compound	space group	case	functional	remark	result
rutile (TiO2)	-	Co atom occupying a Ti lattice site, spin state with total moment 2 μB for defect charge +1 and 1 μB for defect charge 0	DD-r2SCAN	one charge is never the lowest (negative U); the same atoms are lower as another defect; depends on the cell's size; from an extrapolated curve; such values missed their lab check	Franck–Condon energy E_FC in final charge state +1, from the ground-state geometry of initial charge state 0 1.09 eV; Huang–Rhys factor on the q = +1 potential energy surface, starting from the q = 0 structure 36
gaseous InBr3(py)	-	name: tribromo(pyridine)indium	G0W0@ωB97X-D3(BJ)//ωB97X-D3(BJ)	-	binding energy of occupied level 1 counted down from the HOMO, degenerate levels counted once 10.1 eV
GeO2	#136	cleavage on the (100) plane, rutile structure, cleaved between atomic layers 0.50 Å apart, both surfaces O-terminated	DFT-r2SCAN	on a k-mesh that may miss the band edges	theoretical E_g (rigid opening δ = 0.15 Å) 2.32 eV; theoretical E_g (rigid opening δ = 0.3 Å) 2.26 eV; theoretical E_g (rigid opening δ = 0.45 Å) 2.24 eV; theoretical E_g (rigid opening δ = 0.6 Å) 2.24 eV; theoretical E_g (rigid opening δ = 0.8 Å) 2.24 eV; theoretical E_g (rigid opening δ = 1.05 Å) 2.24 eV
amorphous Ga-Zn oxide (Ga:Zn = 5:1)	-	O atom (neighbours Ga at 1.81 Å (which has 4 O), Ga at 1.83 Å (4 O), Zn at 2.27 Å (5 O)), defect-free, quenched sample 7, 1 eV broadening, energy scale calibrated to ZnO's measured peak	r2SCAN with half a core hole	such values missed their lab check; a learned potential made the glass	onset energy of the oxygen K-edge NEXAFS spectrum at the 0.25 Mb level 532.27 eV; absorption-weighted mean photon energy ⟨E⟩ at the O K edge from 528 to 548 eV 538.75 eV; O K-edge XAS peak position (1st of 2 peaks) 536.5 eV; absorption peak position E_peak at the O K edge (peak 2 of 2) 538.0 eV
gaseous P(CF3)3	-	name: tris(trifluoromethyl)phosphine	binary-encounter-Bethe (BEB) theory on G0W0 levels//ωB97X-D3(BJ)	not checked against measurements	E(σ_max) for electron-impact ionization 113 eV
low-cristobalite SiO2(101) (single-silanol coverage: 4.9 nm⁻²)	-	band of the Si-O stretch of O bonded to Hf and Si (mixed with the Hf-O stretch of O bonded to Hf and Si; one mode per cell) at the reacting site before the step Hf-O-H* + Zr(NMe2)4 → Hf-O-Zr(NMe2)3* + HNMe2 (earlier: HfCl4 binds at O-H and loses Cl as HCl, then H2O replaces the grafted group's Cl with OH, releasing HCl (three times)), supercell cross-section 1.6 nm²	DFT-PBEsol	-	average length of the bonds undergoing the stretching vibration 1.619 angstrom
O-vacancy defect near the interface between HfO2 and GaAs(110)	-	4.2 Å into the amorphous HfO2 from interface 1, the upper (110) face of GaAs against HfO2, at a site bonded to 4 Hf, Fermi level at the VBM of GaAs, against O2 molecules	DFT-HSE06	one site in one model; the defect moves or rebonds away from this site; a lower structure may be missing; not checked against measurements	ΔH_f (q = +2) 3.42 eV
polar Pca21 ZrO2 containing 12.5 Al atoms per 100 cation sites and 3.12 compensating vacancies per 100 O sites (dopants successively filling adjacent cation sheets normal to [001])	-	no applied stress or strain, modeled with a Zr28Al4O62 cell	r2SCAN+rVV10	not checked against measurements; the polar phase is strongly distorted	lattice parameter a 5.251 angstrom; unit-cell parameter b 5.036 angstrom; lattice parameter c 5.047 angstrom
single Sn impurity in porous organosilicate glass (SiCOH) with methyl groups numbering two-thirds of the Si atoms	-	0 charge state, average over supercells	DD-PBE0 on r2SCAN geometries	not checked against measurements; the glass is a bond-switching model	migration barrier over 10 Å from the lowest-energy site 2.31 eV
(2×2)-O/Ru(0001), 0.25 ML in hcp hollow sites	-	band of the Zn-C stretch of CH2 bonded to C and Zn (one mode per cell) at the reacting site after the step ZnEt2 → ZnEt* + Et*, supercell cross-section 1.0 nm²	rev-vdW-DF2	the product may have lower forms	average length of the bonds undergoing the stretching vibration 1.965 angstrom
Si dangling bond (backed by two Si and one O) with added H near the interface of SiO2 on Si0.75Ge0.25(001) strained to Si	-	z = 0.8 Å into Si0.75Ge0.25, with z = 0 at interface 2	DFT-HSE06	one site in one model; a lower structure may be missing; this method missed its lab check	hydrogen binding energy (positive when bound, relative to the free atom) for a charge-conserving reaction at q = 0 3.33 eV; hydrogen binding energy referenced to the free atom (Fermi energy at the Si0.75Ge0.25 valence-band maximum, positive if favourable) 3.02 eV; H removal energy referenced to the free atom at E_F = (E_c + E_v)/2 of Si0.75Ge0.25 (positive if bound) 3.33 eV; hydrogen binding energy referenced to the isolated atom in the n-type limit (Fermi energy at the CBM of Si0.75Ge0.25, positive if favorable) 3.33 eV
m-ZrO2	-	defect pair of an Y atom occupying a Zr lattice site and a F atom occupying an O lattice site, net charge +1, electron spin 1/2, host O site with 3 bonds to Zr averaging 2.09 Å, symmetry close to C1	PBEsol on HSE06 geometries	-	net unpaired spin on all fluorine atoms combined 0.00 electrons; net unpaired spin on all oxygen atoms combined 1.05 electrons; net unpaired spin on all yttrium atoms combined 0.00 electrons; net unpaired spin on all zirconium atoms combined -0.05 electrons
interstitial C near the interface of Al2O3 on 4H-SiC(0001)	-	4.0 Å into the amorphous Al2O3 from interface 2, the C face, (000-1), of 4H-SiC against Al2O3, bonded to 1 Al + 2 O at charge +2, bonded to 5 Al at charge -4, Fermi level at the VBM of 4H-SiC, against graphite	DFT-r2SCAN	one site in one model; not converged with the cell's size; not checked against measurements	ΔH_f (q = +2) 2.47 eV; ΔH_f (q = +1) 3.05 eV
slab model of the tetragonal Hf0.5Zr0.5O2 (101) surface (P42/nmc, free-standing, 6 cation layers)	-	indexed on a 3.6 × 3.6 × 5.2 Å cell, Hf and Zr in alternate planes, with 2 H2O taken up on each face, doped with 2 La for Hf and 1 O vacancy per 45 Å² cell, dopants in the outermost cation layer at the face with the higher vacuum level before doping	PBEsol on r2SCAN+rVV10 geometries	not checked against measurements; includes a lasting rearrangement of the host	energy of solution of lanthanum from hexagonal La2O3, forming monoclinic HfO2 -0.629 eV per La
h-BN	#194	defect pair of a N monovacancy and a C atom occupying a B lattice site, at the measured lattice, charge -2, atom: C with 2 B at 1.48 to 1.55 Å and 1 N at 1.85 Å, part of the defect	PBEsol ΔSCF on r2SCAN geometries	such values missed their lab check	C 1s core-level binding energy shift relative to substitutional C on the N site in charge state -1 1.84 eV
ferroelectric orthorhombic HfO2	-	Al atom occupying a Hf lattice site, spin state with total moment 2 μB for defect charge +1 and 1 μB for defect charge 0	DFT-r2SCAN	the same atoms are lower as another defect; one charge would lose its carrier to a band; from an extrapolated curve; such values missed their lab check	Franck–Condon energy E_FC in final charge state +1, from the ground-state geometry of initial charge state 0 0.73 eV; Huang–Rhys factor on the q = +1 potential energy surface, starting from the q = 0 structure 25
H2O on (CH3)3CN/Mo(321) at a precoverage of 3.0 (CH3)3CN/nm²	-	cell cross-section 1.67 nm^2	r2SCAN+rVV10//rev-vdW-DF2	the same calculation in rev-vdW-DF2 missed its lab check on clean surfaces; the layer rearranges into a lower form than its reference; the search may have missed a lower arrangement of the layer; the clean surface's cell may differ in width	ΔE_ads relative to the clean surface (positive = weaker adsorption) 0.09 eV
wurtzite-structure AlN containing 25 at.% strontium and 25 at.% tin relative to total cations	-	cell and ions relaxed to zero stress, one Al24Sr12Sn12N48 SQS cell, single ferroelectric domain	DFT-r2SCAN	not checked against measurements; the gap is narrow, which makes responses unsure	piezoelectric coefficient e33 1.33 C/m2; piezoelectric coefficient e31 -0.13 C/m2; piezoelectric coefficient e15 -0.17 C/m2; thin-film piezoelectric stress constant e31,f (clamped) -0.64 C/m2
gas-phase reaction Ru(CH2CHCHCH2)(C6H5C2H5) + Br ⟶ Ru(cyclo[C(CH2CH2)CHCHCHCHCH])(CH2CHCHCH2) + HBr, an abstraction	-	PhEt: ethylbenzene	ωB97X-D3(BJ)	-	reaction entropy change ΔS at 298 K and a pressure of 1 bar 28.6 J/(mol K); ZPE contribution to the enthalpy of reaction -23.0 kJ/mol
an O vacancy in amorphous Ga-Zn oxide (Ga:Zn = 1:5)	-	150-atom sample no. 6	DFT-r2SCAN	a learned potential made the glass; not checked against measurements; the RPA puts such levels lower in energy	+2/0 transition level depth below the conduction band edge, from the global-minimum site of each charge state -0.44 eV
Ge	#227	N on Ge's site at the coherent twin boundary on (111), q = 0, including its carrier, as in heavily doped material	r2SCAN (VASP)	not checked against measurements	segregation energy at the site closest to the fault plane (negative = bound) -0.011 eV; segregation energy at the lowest-energy site near the fault (negative = bound) -0.053 eV
wurtzite AlN	-	As atom occupying a N lattice site, spin state with total moment 1 μB for defect charge +3 and 2 μB for defect charge +2	HISS	the spin is unsure; a lower electronic state was found; one vibration describes it poorly; such barriers missed their lab check, and real ones can be far lower	classical barrier for hole capture at charge state +2 (configuration-coordinate diagram) 0.28 eV
amorphous phase of In-Ga-Zn-O with 3:1:1 cation stoichiometry	-	In atom (bonded to 6 O at 2.08 to 2.52 Å), defect-free, melt-quenched sample 8	r2SCAN with semicore states	such values missed their lab check, which had only other elements; a learned potential made the glass	C_Q (e²qQ/h) of ¹¹⁵In 212 MHz
one Mg atom on free-standing monolayer 1H-MoTe2 with one Mo vacancy	-	-	r2SCAN+rVV10	this method missed its lab check	binding energy at the most stable site, relative to the free atom (positive = bound) 3.59 eV; energy at the penetration transition state, referenced to the free atom -3.59 eV; most favorable site energy measured from bulk magnesium -1.78 eV; energy at the through-sheet saddle point with respect to bulk magnesium -1.78 eV; energy of the most strongly bound site measured from the adatom state on the pristine sheet -3.24 eV; transition-state energy for passing through the sheet, relative to an adatom on the pristine sheet -3.24 eV